Calculated properties

r²SCAN+U predicts that Co8AlO4(PO4)3F4 (P1, No. 1) has a bulk modulus of 132 GPa. HSE predicts that BiAl7C32N16H32Br24 (C2, No. 5) has a calculated band gap with spin-orbit coupling of 2.78 eV. r²SCAN predicts that Rh16Pt7Cu(110) surface (Cm, No. 8) has a surface energy of 2.43 J/m². r²SCAN gives Na6PdSi2(01-12) surface (R-3m, No. 166) a work function of 2.51 eV. r²SCAN+rVV10 predicts that LiBC4N4 (lithium tetracyanoborate) (P-43m, No. 215) has a depth of the self-trapped hole's level of 1.21 eV and a hole self-trapping energy of 0.42 eV. r²SCAN+U gives orthorhombic yttrium cobaltite a shear modulus of 111 GPa and a Young's modulus of 285 GPa. r²SCAN predicts that PtCuIn4 (P4/mmm) has a mean energy of a set of vacancies of 1.15 eV. GGA-PBEsol predicts that HoMgNi(11-20) surface (P-62m, No. 189) (non-spin-polarized) has a surface energy of 1.15 J/m².